Computed values

ωB97X-D3(BJ) gives gaseous TiCl(OMe)3⁺ (doublet, cation of: chlorotrimethoxotitanium) a ZPVE of 3.397 eV. ωB97X-D3(BJ) predicts that gaseous TaHCl3 (name: trichlorohydridotantalum) has a ZPVE of 0.273 eV, a lowest harmonic vibrational frequency of 85 cm^-1 and a largest harmonic wavenumber of 1968 cm^-1. ωB97X-D3(BJ) gives gaseous Fe(CO)4(SMe2)⁺ (doublet, cation of: tetracarbonyl(dimethyl sulfide)iron) a ZPVE of 3.060 eV. ωB97X-D3(BJ) predicts that gaseous TeCl(OEt)⁺ (doublet, cation of: chloro(ethoxo)tellurium) has a ZPVE of 1.960 eV.